{"formula": "surface step MoH2* + H* → MoH* + H2* on the Mo/Si-terminated (110) surface of tetragonal MoSi2", "xc": "rev-vdW-DF2", "remark": "the saddle has no imaginary mode on a rigid slab", "Mo-H bond length in the transition state (breaking bond) [Å]": 2.30, "length of the forming H-H bond at the TS [Å]": 1.02, "net adsorbate charge at the transition state from Bader analysis [e]": -0.58, "ZPE difference between transition state and initial state [eV]": -0.02}